{"formula": "KLi2Ag2NBr2", "sg": "R-3m", "xc": "DFT (PBEsol)", "volume [Å^3/atom]": 19.6}
{"formula": "TiNb5W2Al4", "sg": "#107", "xc": "r²SCAN-L", "volume [Å^3/atom]": 16.6}